Calculated properties

spinel MgSc2Te4 | AMSET without the carriers' screening of phonons (r²SCAN's bands fitted to HSE06's, with spin-orbit coupling) | hole mobility at 300 K (AMSET) 71 cm²/Vs | AMSET power factor S²σ at optimal hole doping at 300 K 6.5 μW/(cm K²) | AMSET thermopower at 300 K for 10¹⁹ cm⁻³ hole doping 239 μV K⁻¹ | ZT_max (p-type, T = 300 K, κph assumed) 0.17 | hole mobility μh at 300 K along the second-highest-mobility axis (AMSET) 71 cm²/Vs | hole POP scattering rate at 300 K (undoped crystal) 50.6 per ps
CdBeSe2 [I-42d], temperature: 300, bands: hse06, carriers: holes, doping: 19 | AMSET without the carriers' screening of phonons (r²SCAN's bands fitted to HSE06's, with spin-orbit coupling) | hole mobility at 300 K (AMSET) 35 cm²/Vs | hole mobility μh at 300 K along the second-highest-mobility axis (AMSET) 31 cm²/Vs | polar optical phonon (POP) fraction of intrinsic hole scattering at 300 K 97 % | hole POP scattering rate at 300 K (undoped crystal) 73.5 per ps | μp from AMSET at 300 K and 10¹⁹ holes/cm³ 22 cm²/Vs | AMSET-predicted p-type electrical conductivity at a carrier density of 10¹⁹ cm⁻³ and T = 300 K 36 S/cm
Ag2BeGeO4 [Pc], temperature: 300, bands: hse06, carriers: holes, doping: 19 | AMSET without the carriers' screening of phonons (r²SCAN's bands fitted to HSE06's, with spin-orbit coupling) | hole mobility at 300 K (AMSET) 1 cm²/Vs | hole mobility μh at 300 K along the second-highest-mobility axis (AMSET) 1 cm²/Vs | polar optical phonon (POP) fraction of intrinsic hole scattering at 300 K 81 % | hole POP scattering rate at 300 K (undoped crystal) 196.2 per ps | μp from AMSET at 300 K and 10¹⁹ holes/cm³ 1 cm²/Vs | AMSET-predicted p-type electrical conductivity at a carrier density of 10¹⁹ cm⁻³ and T = 300 K 1 S/cm
BiInTe [Pnma] | AMSET without the carriers' screening of phonons (r²SCAN's bands fitted to HSE06's, with spin-orbit coupling) | hole mobility at 300 K (AMSET) 115 cm²/Vs | AMSET power factor S²σ at optimal hole doping at 300 K 9.7 μW/(cm K²) | AMSET thermopower at 300 K for 10¹⁹ cm⁻³ hole doping 258 μV K⁻¹ | ZT_max (p-type, T = 300 K, κph assumed) 0.25 | hole mobility μh at 300 K along the second-highest-mobility axis (AMSET) 133 cm²/Vs | hole POP scattering rate at 300 K (undoped crystal) 29.8 per ps
CdAlSbTe [R3m], temperature: 300, carriers: holes, doping: 19 | AMSET in r²SCAN with spin-orbit coupling | hole mobility at 300 K (AMSET) 153 cm²/Vs | AMSET thermopower at 300 K for 10¹⁹ cm⁻³ hole doping 209 μV K⁻¹ | AMSET power factor S²σ at optimal hole doping at 300 K 18.2 μW/(cm K²)
CaSc2Te4 [P2/m] | AMSET without the carriers' screening of phonons (r²SCAN's bands fitted to HSE06's, with spin-orbit coupling) | hole mobility at 300 K (AMSET) 136 cm²/Vs | AMSET power factor S²σ at optimal hole doping at 300 K 3.2 μW/(cm K²) | AMSET thermopower at 300 K for 10¹⁹ cm⁻³ hole doping 150 μV K⁻¹ | ZT_max (p-type, T = 300 K, κph assumed) 0.09 | hole mobility μh at 300 K along the second-highest-mobility axis (AMSET) 171 cm²/Vs | hole POP scattering rate at 300 K (undoped crystal) 48.5 per ps
BeCdGe2P4 [I-4] | AMSET without the carriers' screening of phonons (r²SCAN's bands fitted to HSE06's, with spin-orbit coupling) | hole mobility at 300 K (AMSET) 448 cm²/Vs | AMSET power factor S²σ at optimal hole doping at 300 K 22.1 μW/(cm K²) | AMSET thermopower at 300 K for 10¹⁹ cm⁻³ hole doping 267 μV K⁻¹ | ZT_max (p-type, T = 300 K, κph assumed) 0.47 | hole mobility μh at 300 K along the second-highest-mobility axis (AMSET) 465 cm²/Vs | hole POP scattering rate at 300 K (undoped crystal) 8.1 per ps
LiCuO [I4/mmm], temperature: 300, carriers: holes, doping: 19 | AMSET, without screening, in r²SCAN with spin-orbit coupling | hole mobility at 300 K (AMSET) 13 cm²/Vs | AMSET thermopower at 300 K for 10¹⁹ cm⁻³ hole doping 416 μV K⁻¹ | AMSET power factor S²σ at optimal hole doping at 300 K 2.9 μW/(cm K²)
Na5CuI4 [I4/mmm], temperature: 300, bands: hse06, carriers: holes, doping: 19 | AMSET (r²SCAN's bands fitted to HSE06's, with spin-orbit coupling) | hole mobility at 300 K (AMSET) 6.04 cm²/Vs | hole mobility μh at 300 K along the second-highest-mobility axis (AMSET) 9 cm²/Vs | polar optical phonon (POP) fraction of intrinsic hole scattering at 300 K 99 % | hole POP scattering rate at 300 K (undoped crystal) 335.5 per ps | μp from AMSET at 300 K and 10¹⁹ holes/cm³ 15 cm²/Vs | AMSET-predicted p-type electrical conductivity at a carrier density of 10¹⁹ cm⁻³ and T = 300 K 25 S/cm